PBEsol gives the (311) surface of VCo3 [Pm-3m] (4.2 Å film) (remark: doubtful: the cells may differ in a second way, such as a distortion that only some of them made, so their differences needn't come from the stated change) a net magnetic moment μ of 0.53 μB per atom.
optPBE-vdW predicts that a (110)-oriented CuPd2Fe surface [P4/mmm] (5.8-Å-thick slab) has a net magnetic moment μ of 0.93 μB per atom.
r2SCAN predicts that Rh5Cr2V [I4/mmm] (remark: doubtful) has a net magnetic moment μ of 0.41 μB per atom.
r²SCAN+D3(BJ) gives Ag2RuBr6 [R-3] a net magnetic moment μ of 0.22 μB per atom.
WC predicts that a (110)-oriented Al4Mn surface [I4/m] (8.8-Å-thick slab) has a net magnetic moment μ of 0.42 μB per atom.
N12 predicts that a (110)-oriented NbVO4 surface [C2/m] (3.7-Å-thick slab) has a net magnetic moment μ of 0.33 μB per atom.
HSE06 predicts that a (11-20)-oriented Pd3Fe surface [R-3m] (4.1-Å-thick slab) (remark: doubtful: the cells may be in different spin or electronic states, so their differences needn't come from the stated change) has a net magnetic moment μ of 1.12 μB per atom.
HSE06+D3(BJ) predicts that Sn4VSe10 [C2/m] has a net magnetic moment μ of 0.07 μB per atom.